Relaxed structures from a DFT study of a Ge dangling bond (backed by three Ge) near the interface of HfO2 on Ge(001)

They can include metastable forms and reference structures, such as a clean host or a free molecule. Learned potentials proposed many of the starting structures, and made any amorphous part.

A reaction's end (Ge88H4Hf37O86), relaxed in r2SCAN:
215
Lattice="11.3521 0 0 0 11.3521 0 -0.0988 -0.4446 27.7928" pbc="T T T"
Ge 11.072 8.845 0.403
Ge 0.405 2.487 0.473
Ge 8.191 5.538 0.518
Ge 5.886 7.971 0.491
Ge 2.707 0.069 0.592
Ge 8.743 0.034 0.652
Ge 5.152 3.261 0.661
Ge 3.342 5.034 0.661
Ge 9.845 7.064 1.65
Ge 7.091 9.826 1.702
Ge 4.232 1.402 1.933
Ge 1.494 4.124 1.943
Ge 4.232 6.924 1.95
Ge 1.313 9.93 1.936
Ge 10.105 1.438 2.038
Ge 6.966 4.129 2.044
Ge 11.309 5.642 3.138
Ge 2.783 8.442 3.249
Ge 8.502 8.447 3.225
Ge 5.683 11.246 3.199
Ge 2.805 2.707 3.442
Ge 8.523 2.775 3.353
Ge 5.665 5.627 3.465
Ge 0.019 11.291 3.483
Ge 7.098 1.281 4.69
Ge 9.934 4.264 4.702
Ge 1.37 7.001 4.655
Ge 9.883 9.828 4.746
Ge 4.243 9.869 4.671
Ge 4.232 4.161 4.8
Ge 7.108 7.087 4.761
Ge 1.423 1.348 4.886
Ge 5.692 2.723 6.131
Ge 2.786 5.606 6.124
Ge -0.023 8.406 6.119
Ge 5.654 8.482 6.147
Ge 2.872 -0.092 6.194
Ge 8.482 -0.094 6.155
Ge 11.321 2.82 6.179
Ge 8.522 5.658 6.159
Ge 7.091 4.186 7.531
Ge 4.206 7.035 7.529
Ge 1.394 9.833 7.537
Ge 4.298 1.338 7.602
Ge 9.889 1.36 7.56
Ge 1.409 4.221 7.597
Ge 9.935 7.04 7.612
Ge 7.081 9.87 7.599
Ge -0.032 -0.091 8.943
Ge 5.639 5.605 8.924
Ge 5.697 -0.073 9.035
Ge 2.855 2.781 8.977
Ge 8.5 2.801 8.982
Ge -0.005 5.619 9.021
Ge 2.791 8.433 8.966
Ge 8.521 8.48 9.024
Ge 1.4 1.333 10.32
Ge 7.066 7.009 10.339
Ge 7.118 1.376 10.425
Ge 4.242 4.229 10.419
Ge 9.945 4.183 10.422
Ge 1.356 7.09 10.44
Ge 4.227 9.829 10.368
Ge 9.942 9.906 10.49
Ge 2.759 -0.116 11.726
Ge 0.012 2.68 11.804
Ge 5.722 2.828 11.816
Ge 2.762 5.643 11.81
Ge 8.529 5.67 11.768
Ge 5.633 8.387 11.758
Ge 8.591 0.063 11.904
Ge -0.038 8.46 11.97
Ge 4.23 1.301 13.051
Ge 1.035 4.478 13.105
Ge 7.085 9.892 13.069
Ge 7.353 4.067 13.193
Ge 4.212 6.972 13.242
Ge 1.463 9.898 13.337
Ge 9.934 6.94 13.382
Ge 10.046 1.401 13.47
H 2.074 3.645 14.179
Ge 5.921 5.615 14.296
Ge 5.523 -0.216 14.419
Ge 8.219 8.332 14.536
Ge 3.174 8.716 14.63
Ge 9.278 3.414 14.703
O 6.774 7.206 14.694
Ge 2.825 2.297 14.759
Ge 0.264 0.069 14.896
Ge 10.958 5.316 14.971
O 4.344 10.021 15.22
O 1.523 1.306 15.536
H 6.267 0.508 15.554
O 5.867 5.173 16.017
O 3.638 2.807 16.163
O 2.568 8.44 16.231
O 8.001 8.79 16.248
O 10.893 10.799 16.342
O 8.783 2.983 16.376
O 3.015 5.615 16.376
O 8.475 5.908 16.669
Hf 6.575 7.089 16.845
O -0.023 7.904 17.033
O 4.964 8.066 17.14
O 4.307 0.513 17.358
Hf 1.801 6.874 17.424
O 8.056 0.475 17.479
O 5.798 3.009 17.529
Hf 7.506 4.145 17.465
Hf 3.994 4.396 17.574
Hf 4.006 9.787 17.56
O 2.064 10.62 17.561
Hf 2.406 1.276 17.81
O 0.232 5.622 17.915
Hf 6.191 1.078 17.973
O 2.191 3.313 18.092
Hf 0.229 9.7 18.051
Hf 8.151 9.799 18.149
Hf 9.813 6.708 18.202
O 6.089 10.253 18.203
O 5.794 5.617 18.366
Hf 9.712 1.543 18.486
O 7.59 7.683 18.52
O 0.48 1.191 18.601
O 9.836 10.888 18.834
O 2.78 5.658 18.9
O 1.833 8.297 18.904
O 9.839 8.609 18.872
O 8.027 2.677 18.998
O 10.443 3.457 18.977
O 8.292 5.227 18.968
Hf 0.89 4.251 19.282
O 3.937 9.852 19.574
O 2.868 1.093 19.797
O 5.736 0.949 19.87
O 4.232 3.739 19.871
Hf 6.756 6.418 19.931
O 0.568 10.209 20.071
O 7.733 10.162 20.13
O 10.209 6.116 20.178
Hf 9.047 4.006 20.47
O 5.944 8.142 20.51
O 10.073 1.352 20.615
Hf 5.729 10.219 20.58
Hf 0.946 0.846 20.718
O 1.249 2.867 20.822
Hf 2.398 9.086 20.753
Hf 4.426 2.071 20.916
Hf 3.385 5.419 20.855
Hf 9.568 10.367 20.947
O 1.228 5.431 21.01
O 7.828 5.418 21.337
O 3.33 7.344 21.334
O 5.349 5.765 21.48
O 10.441 3.913 21.918
Hf 10.965 6.732 21.933
O 9.527 8.555 21.903
O 4.163 9.538 22.041
O 2.004 10.828 22.006
O 8.047 2.998 22.058
O 0.887 8.306 22.135
O 5.422 0.312 22.225
O 10.892 -0.165 22.366
O 8.359 0.124 22.353
Hf 5.151 7.747 22.406
O 3.208 1.74 22.491
O 5.333 3.133 22.509
O 3.033 4.386 22.545
Hf 1.003 3.883 22.622
Hf 9.652 1.821 22.735
O 6.739 9.206 22.718
Hf 6.764 4.485 22.773
Hf 3.643 -0.135 23.303
O 0.356 2.022 23.358
O 9.528 6.423 23.356
O 6.762 6.686 23.38
O 0.636 5.719 23.522
Hf 0.597 9.855 23.46
Hf 8.375 8.19 23.642
Hf 6.806 -0.196 23.733
Hf 3.847 3.197 23.987
O 4.591 7.475 24.332
O 2.434 9.86 24.313
O 9.56 3.392 24.425
O 10.323 9.041 24.441
O 9.279 0.965 24.609
O 5.001 10.416 24.623
O 6.716 1.617 24.738
O 1.851 3.678 24.663
O 7.387 4.526 24.731
O 4.885 4.717 24.787
O 3.099 1.387 24.93
O 7.965 9.872 24.89
O 0.284 -0.156 25.134
Hf 9.376 5.372 25.066
Hf 1.122 1.709 25.225
Hf 6.079 6.296 25.296
Hf 1.448 5.728 25.437
O 8.126 6.988 25.468
Hf 8.253 2.438 25.628
Hf 3.681 8.869 25.562
Hf 9.707 10.62 25.585
O 2.178 7.524 25.692
O 11.004 5.733 26.168
O 11.174 2.459 26.638
O 5.242 7.814 26.646
O 2.612 4.943 26.895
H 0.289 8.056 26.875
O 8.496 0.593 26.98
H 5.531 2.428 27.041
O 8.634 4.113 26.952
O 3.39 9.948 27.242
O 1.567 0.888 27.577
O 6.697 6.055 27.609
O 9.85 9.782 27.583

A reaction's end (Ge88H4Hf37O86), relaxed in r2SCAN:
215
Lattice="11.3521 0 0 0 11.3521 0 -0.0988 -0.4446 27.7928" pbc="T T T"
Ge 11.087 8.846 0.395
Ge 0.425 2.483 0.484
Ge 8.204 5.541 0.521
Ge 5.895 7.97 0.489
Ge 2.722 0.064 0.599
Ge 8.755 0.033 0.655
Ge 5.171 3.253 0.659
Ge 3.361 5.029 0.657
Ge 9.867 7.057 1.645
Ge 7.11 9.816 1.704
Ge 4.255 1.392 1.934
Ge 1.33 9.916 1.937
Ge 10.125 1.427 2.042
Ge 1.52 4.114 1.951
Ge 6.987 4.119 2.043
Ge 4.253 6.913 1.954
Ge 11.33 5.63 3.139
Ge 8.524 8.432 3.223
Ge 5.704 11.233 3.202
Ge 2.802 8.427 3.251
Ge 2.831 2.692 3.448
Ge 8.542 2.764 3.354
Ge 5.686 5.613 3.467
Ge 0.039 11.275 3.484
Ge 7.119 1.266 4.692
Ge 9.96 4.244 4.704
Ge 1.395 6.983 4.659
Ge 4.266 9.849 4.673
Ge 9.907 9.808 4.745
Ge 4.259 4.144 4.805
Ge 7.139 7.067 4.76
Ge 1.451 1.323 4.888
Ge 5.715 2.702 6.138
Ge 2.811 5.586 6.129
Ge 0.001 8.386 6.121
Ge 5.684 8.458 6.143
Ge -0.002 2.796 6.179
Ge 8.548 5.634 6.162
Ge 2.898 11.233 6.202
Ge 8.507 11.236 6.151
Ge 7.121 4.158 7.535
Ge 4.245 7.006 7.528
Ge 1.424 9.798 7.548
Ge 4.319 1.317 7.609
Ge 9.921 1.327 7.556
Ge 1.442 4.19 7.6
Ge 9.968 7.01 7.612
Ge 7.106 9.851 7.595
Ge 0.008 -0.113 8.947
Ge 5.659 5.564 8.933
Ge 5.723 -0.098 9.034
Ge 2.88 2.755 8.996
Ge 8.532 2.764 8.976
Ge 0.027 5.586 9.023
Ge 2.83 8.391 8.97
Ge 8.55 8.454 9.011
Ge 1.42 1.313 10.345
Ge 7.089 6.992 10.323
Ge 7.148 1.348 10.422
Ge 9.993 4.127 10.415
Ge 1.436 7.001 10.448
Ge 4.241 9.816 10.366
Ge 4.282 4.185 10.451
Ge 9.981 9.861 10.473
Ge 2.819 -0.098 11.747
Ge 8.526 5.601 11.727
Ge 5.619 8.338 11.739
Ge 0.056 2.68 11.842
Ge 5.733 2.752 11.846
Ge 8.646 0.042 11.879
Ge 2.772 5.53 11.884
Ge 0.071 8.447 11.922
Ge 7.003 9.963 12.967
Ge 10.252 6.635 13.138
Ge 4.155 1.378 13.162
Ge 7.366 4.037 13.201
Ge 4.214 6.941 13.248
Ge 1.284 4.193 13.342
Ge 1.502 9.91 13.338
Ge 10.053 1.377 13.463
Ge 5.943 5.611 14.291
H 9.439 7.832 14.334
Ge 5.484 -0.17 14.43
Ge 8.015 8.536 14.598
Ge 3.194 8.707 14.627
Ge 2.608 2.562 14.672
Ge 9.28 3.38 14.714
O 6.824 7.193 14.706
Ge 0.264 0.072 14.895
Ge 11.033 5.218 14.991
O 4.402 9.969 15.226
O 1.485 1.328 15.514
H 6.345 0.431 15.556
O 5.853 5.187 16.01
O 3.521 2.846 16.119
O 2.559 8.454 16.22
O 7.831 8.889 16.298
O 10.865 10.781 16.322
O 8.767 2.986 16.391
O 2.989 5.636 16.356
O 8.447 5.927 16.688
Hf 6.531 7.093 16.878
O -0.033 7.911 17.019
O 4.917 8.055 17.191
O 4.286 0.525 17.314
Hf 1.784 6.893 17.416
O 8.023 0.485 17.493
O 5.759 3.018 17.497
Hf 7.479 4.158 17.475
Hf 3.947 4.393 17.549
O 2.039 10.641 17.532
Hf 3.972 9.798 17.565
Hf 2.379 1.307 17.701
O 0.212 5.628 17.899
Hf 6.155 1.091 17.964
Hf 0.202 9.711 18.039
O 2.156 3.329 18.095
Hf 9.793 6.706 18.197
Hf 8.117 9.821 18.2
O 6.047 10.269 18.245
O 5.79 5.615 18.366
Hf 9.686 1.56 18.485
O 7.562 7.689 18.536
O 0.454 1.205 18.558
O 9.808 8.622 18.819
O 2.754 5.673 18.887
O 1.819 8.321 18.889
O 9.809 10.907 18.851
O 7.992 2.694 18.999
O 10.416 3.474 18.981
O 8.276 5.234 18.982
Hf 0.862 4.272 19.286
O 3.897 9.882 19.577
O 2.843 1.124 19.735
O 4.21 3.762 19.846
O 5.707 0.973 19.863
Hf 6.74 6.42 19.945
O 0.543 10.216 20.061
O 10.198 6.142 20.176
O 7.71 10.185 20.164
Hf 9.024 4.006 20.482
O 5.93 8.154 20.515
O 10.055 1.376 20.61
Hf 5.697 10.234 20.573
Hf 0.96 0.862 20.653
O 1.229 2.881 20.819
Hf 3.368 5.437 20.841
Hf 2.376 9.095 20.75
Hf 4.385 2.092 20.881
O 1.214 5.451 21.009
Hf 9.554 10.415 20.971
O 3.316 7.358 21.328
O 7.81 5.42 21.35
O 5.331 5.776 21.482
O 10.432 3.927 21.917
Hf 10.958 6.749 21.933
O 9.524 8.588 21.904
O 4.151 9.544 22.039
O 1.996 10.842 21.981
O 8.04 3.007 22.079
O 0.877 8.321 22.138
O 5.412 0.318 22.221
O 10.89 -0.127 22.373
O 8.357 0.148 22.371
Hf 5.141 7.758 22.407
O 3.189 1.748 22.471
O 5.321 3.132 22.475
O 3.022 4.389 22.521
Hf 0.996 3.897 22.624
Hf 9.661 1.843 22.745
O 6.73 9.214 22.733
Hf 6.74 4.487 22.788
Hf 3.633 -0.124 23.289
O 0.35 2.054 23.386
O 9.524 6.445 23.353
O 6.759 6.699 23.378
O 0.628 5.729 23.528
Hf 0.589 9.88 23.455
Hf 8.37 8.212 23.642
Hf 6.79 -0.183 23.733
Hf 3.847 3.2 23.958
O 4.587 7.484 24.335
O 2.427 9.87 24.302
O 9.565 3.414 24.43
O 10.322 9.062 24.44
O 9.29 0.991 24.622
O 4.989 10.429 24.62
O 6.716 1.632 24.737
O 1.868 3.697 24.661
O 7.397 4.538 24.744
O 4.915 4.724 24.716
O 3.106 1.398 24.914
O 7.965 9.896 24.891
O 0.288 -0.139 25.137
Hf 9.382 5.389 25.062
Hf 1.131 1.724 25.23
Hf 6.088 6.309 25.29
Hf 1.452 5.737 25.439
O 8.124 7.005 25.466
Hf 8.253 2.459 25.627
Hf 3.678 8.88 25.556
Hf 9.708 10.639 25.587
O 2.176 7.535 25.691
O 11.008 5.743 26.172
O 5.242 7.814 26.648
O 11.2 2.476 26.654
O 2.639 4.959 26.892
H 0.306 8.066 26.865
O 8.502 0.6 26.99
H 5.551 2.419 27.039
O 8.648 4.12 26.956
O 3.401 9.949 27.242
O 1.582 0.882 27.586
O 6.708 6.056 27.61
O 9.862 9.784 27.581

A reaction's end (Ge88H4Hf37O86), relaxed in HSE06:
215
Lattice="11.3521 0 0 0 11.3521 0 -0.0988 -0.4446 27.7928" pbc="T T T"
Ge 11.073 8.832 0.42
Ge 0.417 2.473 0.495
Ge 8.186 5.539 0.52
Ge 5.885 7.971 0.492
Ge 2.709 0.055 0.603
Ge 8.759 0.01 0.655
Ge 5.134 3.257 0.677
Ge 3.328 5.034 0.68
Ge 9.844 7.048 1.667
Ge 7.096 9.815 1.713
Ge 4.231 1.388 1.948
Ge 10.111 1.421 2.049
Ge 1.497 4.106 1.973
Ge 6.966 4.121 2.046
Ge 4.241 6.916 1.961
Ge 1.317 9.916 1.951
Ge 11.308 5.627 3.156
Ge 8.501 8.432 3.239
Ge 5.689 11.235 3.209
Ge 2.788 8.427 3.259
Ge 8.524 2.764 3.354
Ge 2.81 2.685 3.466
Ge 5.668 5.613 3.473
Ge 0.024 11.276 3.496
Ge 7.103 1.271 4.696
Ge 9.932 4.245 4.713
Ge 1.377 6.985 4.665
Ge 4.246 9.853 4.681
Ge 4.24 4.146 4.811
Ge 7.11 7.07 4.774
Ge 9.888 9.812 4.754
Ge 1.425 1.325 4.907
Ge 5.698 2.706 6.142
Ge 2.792 5.592 6.133
Ge -0.017 8.389 6.126
Ge 11.321 2.803 6.189
Ge 8.521 5.638 6.171
Ge 5.653 8.463 6.157
Ge 2.876 11.233 6.213
Ge 8.488 11.247 6.158
Ge 7.095 4.164 7.547
Ge 4.209 7.017 7.547
Ge 4.298 1.323 7.609
Ge 9.893 1.341 7.572
Ge 1.414 4.204 7.6
Ge 9.942 7.021 7.614
Ge 1.402 9.798 7.559
Ge 7.082 9.861 7.595
Ge -0.021 -0.112 8.949
Ge 5.635 5.578 8.938
Ge 5.694 -0.094 9.034
Ge 2.852 2.766 8.985
Ge 8.508 2.782 8.998
Ge 0.003 5.601 9.025
Ge 2.792 8.395 9.004
Ge 8.528 8.47 9.01
Ge 1.405 1.312 10.329
Ge 7.065 7.01 10.319
Ge 7.114 1.352 10.42
Ge 4.235 4.205 10.438
Ge 9.969 4.161 10.428
Ge 4.225 9.822 10.38
Ge 1.367 7.025 10.483
Ge 9.952 9.877 10.482
Ge 2.798 -0.092 11.749
Ge 8.534 5.671 11.727
Ge 0.032 2.67 11.813
Ge 5.674 2.753 11.812
Ge 5.629 8.371 11.755
Ge 8.581 0.021 11.879
Ge 2.744 5.564 11.882
Ge -0.001 8.46 11.97
Ge 7.28 4.092 13.095
Ge 7.051 9.901 13.059
Ge 4.156 1.362 13.162
Ge 4.199 6.969 13.239
Ge 1.323 4.129 13.304
Ge 9.89 6.997 13.341
Ge 1.477 9.92 13.338
Ge 10.044 1.338 13.418
Ge 5.914 5.634 14.291
Ge 5.503 -0.187 14.422
Ge 10.8 5.082 14.525
Ge 8.189 8.358 14.538
Ge 9.094 3.29 14.571
Ge 3.182 8.726 14.628
Ge 2.613 2.53 14.681
O 6.777 7.21 14.685
Ge 0.264 0.072 14.908
O 4.366 10.005 15.21
O 1.473 1.33 15.513
H 6.318 0.469 15.552
O 5.87 5.185 15.997
H 11.245 5.332 15.955
O 3.513 2.839 16.12
O 2.589 8.443 16.225
O 7.99 8.806 16.24
O 8.635 3.02 16.254
O 10.89 10.767 16.33
O 3.001 5.621 16.364
O 8.461 5.933 16.669
Hf 6.574 7.106 16.842
O 0.017 7.886 17.004
O 4.967 8.081 17.153
O 4.313 0.537 17.335
Hf 1.817 6.888 17.424
O 8.076 0.487 17.506
O 5.755 3.019 17.507
Hf 7.463 4.172 17.457
Hf 4.013 9.809 17.544
O 2.071 10.639 17.524
Hf 3.956 4.381 17.555
Hf 2.405 1.295 17.721
O 0.243 5.622 17.911
Hf 6.197 1.097 17.967
Hf 0.24 9.686 18.039
O 2.184 3.316 18.112
Hf 9.818 6.692 18.17
Hf 8.159 9.807 18.159
O 6.09 10.283 18.197
O 5.816 5.62 18.344
Hf 9.715 1.531 18.541
O 7.57 7.707 18.517
O 0.475 1.201 18.577
O 9.836 8.6 18.773
O 2.777 5.658 18.897
O 1.843 8.309 18.892
O 9.841 10.876 18.882
O 8.014 2.708 18.96
O 10.433 3.464 18.969
O 8.295 5.25 18.958
Hf 0.882 4.256 19.29
O 3.936 9.865 19.558
O 2.865 1.117 19.754
O 5.727 0.968 19.86
O 4.229 3.758 19.872
Hf 6.755 6.437 19.919
O 0.614 10.214 20.042
O 7.723 10.179 20.132
O 10.217 6.127 20.171
Hf 9.044 4.032 20.459
O 5.951 8.16 20.519
O 10.046 1.373 20.616
Hf 5.716 10.238 20.561
Hf 0.981 0.846 20.659
Hf 2.405 9.098 20.741
O 1.232 2.868 20.826
Hf 3.385 5.432 20.85
Hf 4.412 2.086 20.9
O 1.229 5.436 21.009
Hf 9.53 10.426 20.994
O 7.824 5.44 21.322
O 3.333 7.355 21.337
O 5.35 5.783 21.465
O 10.437 3.92 21.914
Hf 10.97 6.748 21.929
O 9.532 8.595 21.906
O 8.049 3.03 22.044
O 4.171 9.554 22.024
O 2.012 10.837 21.99
O 0.886 8.324 22.122
O 5.422 0.32 22.22
O 10.912 -0.123 22.354
O 8.361 0.161 22.376
Hf 5.153 7.764 22.398
O 3.208 1.748 22.479
O 5.331 3.146 22.503
O 3.029 4.39 22.531
Hf 1.003 3.899 22.62
Hf 9.658 1.866 22.749
O 6.746 9.22 22.735
Hf 6.759 4.506 22.758
Hf 3.642 -0.125 23.291
O 0.341 2.069 23.396
O 9.531 6.449 23.353
O 6.755 6.702 23.367
Hf 0.602 9.879 23.44
O 0.637 5.731 23.516
Hf 8.379 8.21 23.644
Hf 6.788 -0.197 23.742
Hf 3.847 3.212 23.973
O 4.601 7.501 24.331
O 2.438 9.863 24.296
O 9.527 3.408 24.426
O 10.334 9.068 24.431
O 9.321 0.988 24.628
O 4.994 10.437 24.62
O 1.862 3.701 24.664
O 7.37 4.567 24.715
O 6.743 1.61 24.761
O 4.872 4.733 24.782
O 3.098 1.408 24.915
O 7.982 9.898 24.887
O 0.304 -0.144 25.129
Hf 9.353 5.389 25.057
Hf 1.125 1.727 25.23
Hf 6.075 6.309 25.281
Hf 1.44 5.732 25.443
O 8.117 7.012 25.456
Hf 8.272 2.422 25.649
Hf 3.67 8.87 25.561
Hf 9.727 10.63 25.586
O 2.182 7.523 25.691
O 10.986 5.743 26.146
O 11.195 2.459 26.667
O 5.232 7.812 26.656
O 8.618 4.125 26.947
O 2.568 4.959 26.934
H 0.299 8.026 26.902
O 8.513 0.579 26.994
H 5.502 2.416 27.056
O 3.382 9.947 27.243
O 1.567 0.873 27.611
O 6.712 6.075 27.623
O 9.862 9.766 27.587

A reaction's end (Ge88H4Hf37O86), relaxed in HSE06:
215
Lattice="11.3521 0 0 0 11.3521 0 -0.0988 -0.4446 27.7928" pbc="T T T"
Ge 11.085 8.834 0.413
Ge 0.43 2.47 0.5
Ge 8.196 5.541 0.522
Ge 5.893 7.971 0.492
Ge 2.719 0.053 0.606
Ge 8.768 0.009 0.66
Ge 5.15 3.255 0.671
Ge 3.343 5.032 0.673
Ge 9.862 7.046 1.657
Ge 7.11 9.81 1.711
Ge 4.247 1.385 1.942
Ge 1.33 9.91 1.949
Ge 1.515 4.103 1.97
Ge 6.98 4.116 2.044
Ge 4.255 6.91 1.961
Ge 10.126 1.415 2.051
Ge 11.324 5.623 3.147
Ge 8.521 8.425 3.229
Ge 5.704 11.231 3.204
Ge 2.802 8.422 3.256
Ge 8.539 2.759 3.352
Ge 2.829 2.682 3.459
Ge 5.685 5.608 3.472
Ge 0.041 11.269 3.496
Ge 7.119 1.264 4.691
Ge 9.955 4.239 4.706
Ge 1.392 6.977 4.659
Ge 4.265 9.846 4.674
Ge 9.905 9.801 4.748
Ge 4.258 4.139 4.807
Ge 7.137 7.062 4.765
Ge 1.448 1.317 4.9
Ge 5.715 2.698 6.138
Ge 2.809 5.582 6.126
Ge 0.001 8.381 6.121
Ge 5.682 8.457 6.143
Ge 8.506 11.235 6.147
Ge -0.007 2.794 6.181
Ge 8.546 5.63 6.165
Ge 2.9 11.227 6.208
Ge 7.118 4.155 7.535
Ge 4.24 7.006 7.523
Ge 1.423 9.793 7.548
Ge 4.319 1.315 7.611
Ge 9.918 1.324 7.554
Ge 1.441 4.188 7.596
Ge 9.97 7.007 7.612
Ge 7.103 9.852 7.589
Ge 0.006 -0.115 8.944
Ge 5.652 5.564 8.925
Ge 5.722 -0.101 9.033
Ge 2.877 2.754 8.992
Ge 8.53 2.762 8.973
Ge 0.033 5.585 9.021
Ge 2.832 8.39 8.97
Ge 8.551 8.46 8.999
Ge 1.419 1.31 10.34
Ge 7.08 7.005 10.3
Ge 7.147 1.346 10.417
Ge 9.999 4.123 10.405
Ge 4.273 4.189 10.443
Ge 1.442 6.999 10.449
Ge 4.24 9.818 10.367
Ge 9.977 9.862 10.468
Ge 2.815 -0.099 11.748
Ge 8.518 5.609 11.684
Ge 5.624 8.344 11.735
Ge 0.057 2.677 11.838
Ge 5.72 2.749 11.825
Ge 8.645 0.043 11.874
Ge 2.776 5.532 11.893
Ge 0.071 8.449 11.911
Ge 7.007 9.964 12.968
Ge 7.356 4.048 13.141
Ge 10.257 6.613 13.094
Ge 4.149 1.387 13.157
Ge 1.276 4.193 13.343
Ge 4.228 6.948 13.25
Ge 1.496 9.906 13.338
Ge 10.053 1.374 13.455
Ge 5.978 5.629 14.277
H 9.472 7.891 14.335
Ge 5.481 -0.165 14.416
Ge 8.043 8.55 14.596
Ge 3.196 8.709 14.629
Ge 2.594 2.559 14.678
Ge 9.242 3.388 14.654
O 6.866 7.197 14.687
Ge 0.262 0.066 14.899
Ge 10.995 5.216 14.976
O 4.383 9.992 15.201
H 6.344 0.434 15.54
O 1.478 1.32 15.503
O 5.907 5.193 15.985
O 3.493 2.834 16.131
O 2.58 8.442 16.22
O 8.674 3.021 16.303
O 7.844 8.903 16.29
O 10.883 10.754 16.319
O 3.009 5.624 16.371
O 8.472 5.95 16.688
Hf 6.556 7.104 16.861
O 0 7.887 17.007
O 4.954 8.089 17.142
O 4.301 0.536 17.325
Hf 1.797 6.882 17.415
O 8.046 0.488 17.522
O 5.748 3.027 17.504
Hf 7.465 4.171 17.459
Hf 3.996 9.813 17.548
O 2.057 10.639 17.523
Hf 3.938 4.374 17.568
Hf 2.385 1.298 17.705
O 0.225 5.608 17.889
Hf 6.174 1.105 17.979
Hf 0.221 9.689 18.038
O 2.162 3.316 18.116
Hf 9.813 6.687 18.176
Hf 8.13 9.818 18.206
O 5.795 5.63 18.345
O 6.057 10.29 18.25
Hf 9.693 1.541 18.54
O 7.549 7.706 18.533
O 0.456 1.201 18.567
O 9.813 8.608 18.755
O 2.75 5.659 18.899
O 1.817 8.303 18.889
O 9.818 10.887 18.899
O 7.993 2.708 18.979
O 10.414 3.467 18.981
O 8.276 5.247 18.97
Hf 0.862 4.265 19.293
O 3.904 9.863 19.559
O 2.848 1.121 19.744
O 5.704 0.983 19.87
O 4.214 3.766 19.863
Hf 6.737 6.432 19.93
O 0.598 10.216 20.042
O 10.21 6.128 20.174
O 7.702 10.187 20.17
Hf 9.026 4.029 20.472
O 5.937 8.162 20.527
O 10.037 1.38 20.625
Hf 5.688 10.241 20.56
Hf 0.97 0.849 20.651
Hf 2.383 9.095 20.741
O 1.221 2.872 20.826
Hf 3.367 5.439 20.85
Hf 4.386 2.097 20.898
O 1.215 5.44 21.015
Hf 9.518 10.444 21.014
O 7.807 5.437 21.334
O 3.319 7.357 21.341
O 5.333 5.785 21.473
O 10.428 3.925 21.921
Hf 10.96 6.749 21.935
O 9.523 8.604 21.913
O 4.157 9.553 22.025
O 2 10.837 21.987
O 8.04 3.032 22.064
O 0.874 8.324 22.128
O 5.41 0.318 22.227
O 10.905 -0.116 22.364
O 8.354 0.171 22.393
Hf 5.142 7.765 22.405
O 3.192 1.747 22.48
O 5.32 3.141 22.494
O 3.021 4.385 22.524
Hf 0.995 3.9 22.623
Hf 9.655 1.874 22.759
Hf 6.742 4.504 22.773
O 6.735 9.216 22.754
Hf 3.631 -0.126 23.29
O 0.337 2.074 23.402
O 9.524 6.453 23.356
O 6.749 6.701 23.372
Hf 0.594 9.881 23.445
O 0.63 5.732 23.523
Hf 6.775 -0.197 23.748
Hf 8.373 8.215 23.651
Hf 3.841 3.209 23.968
O 4.593 7.496 24.337
O 2.431 9.86 24.297
O 9.532 3.414 24.433
O 10.328 9.072 24.437
O 9.324 0.998 24.64
O 4.982 10.436 24.625
O 1.863 3.704 24.665
O 7.374 4.565 24.728
O 6.74 1.612 24.767
O 4.886 4.731 24.751
O 3.097 1.409 24.916
O 7.978 9.905 24.894
O 0.302 -0.142 25.133
Hf 9.356 5.391 25.061
Hf 1.125 1.728 25.233
Hf 6.077 6.31 25.285
Hf 1.44 5.733 25.447
O 8.113 7.014 25.459
Hf 3.668 8.871 25.563
Hf 9.723 10.637 25.591
Hf 8.268 2.43 25.652
O 2.176 7.526 25.695
O 10.988 5.745 26.155
O 11.206 2.463 26.674
O 5.234 7.81 26.657
O 2.589 4.963 26.926
H 0.314 8.037 26.892
O 8.516 0.582 27.002
O 8.628 4.126 26.951
H 5.521 2.414 27.05
O 3.392 9.945 27.246
O 1.576 0.869 27.612
O 6.718 6.074 27.625
O 9.869 9.766 27.588
